Simulation summary

Calculations on a (11-20)-oriented surface of Ga₃In₂PAs₄ (#160) (6.1 Å thin film) with PBEsol yield a specific surface energy of 0.66 J/m².
With rigid-ion Morse (force field), we obtain for a (110)-oriented surface of ordered Mg₀.₅Zn₀.₅O (#123) (8.6 Å thin film) a specific surface energy of 1.05 J/m².
Calculations on a (100)-oriented surface of beta-AlGaO₃ (#12) (17.9 Å thin film) with PBE yield a specific surface energy of 0.43 J/m².
With PBE, we obtain for a (100)-oriented surface of In₃NAs₂ (#44) (8.1 Å thin film) (remark: doubtful: it includes the strain energy of another functional's geometry) a specific surface energy of 0.44 J/m².
Calculations on a (110)-oriented surface of ordered Hf₀.₅Zr₀.₅C (#123) (11.6 Å thin film) with PW91 (remark: doubtful: it includes the strain energy of another functional's geometry) yield a specific surface energy of 1.63 J/m².
Calculations on a (111)-oriented surface of Al-Ag compound Al₃Ag (#221) (11.6 Å thin film) with r²SCAN (remark: doubtful: it includes the strain energy of another functional's geometry) yield a specific surface energy of 0.65 J/m².
With PET-MAD-S 1.6 (machine-learned potential), we obtain for a (010)-oriented surface of niobium vanadium oxide NbVO₅ (#8) (5.5 Å thin film) a specific surface energy of 0.55 J/m².
Calculations on a (110)-oriented surface of Ti-In compound TiIn (#123) (10.5 Å thin film) with PBE (remark: doubtful: it includes the strain energy of another functional's geometry) yield a specific surface energy of 1.14 J/m².
With MACE-MPA-0 (machine-learned potential), we obtain for a (001)-oriented surface of B20 SnRh (10.2 Å thin film) a specific surface energy of 0.92 J/m².
With PBEsol, we obtain for the (100) surface of Li7Sn2 (Cmmm) (9.7 Å film) a specific surface energy of 0.60 J/m².
With SevenNet-0 (machine-learned potential), we obtain for a (100)-oriented surface of Sc₂Se₂Te (#119) (4.1 Å thin film) a specific surface energy of 0.37 J/m².
Calculations on the (001) surface of CrB (Cmcm) (7.2 Å film) with PBEsol yield a specific surface energy of 4.31 J/m².
With PBEsol, we obtain for the (11-20) surface of Ga3AlAs2Sb2 (P3m1) (10.5 Å film) (remark: doubtful: it includes the strain energy of another functional's geometry) a specific surface energy of 0.51 J/m².
Calculations on a (11-20)-oriented surface of MgSiN₂ (#166) (7.1 Å thin film) with PBEsol yield a specific surface energy of 2.58 J/m².
Calculations on the (11-20) surface of SrMgCuSb2 (P3m1) (4.4 Å film) with PBEsol yield a specific surface energy of 0.56 J/m².
Calculations on the (0001) surface of hcp Cd (P63/mmc) (13.2 Å film) with PBE yield a specific surface energy of 0.22 J/m². In experiments on Cd (phase not stated), the mean surface energy is 0.67 J/m² (573 K).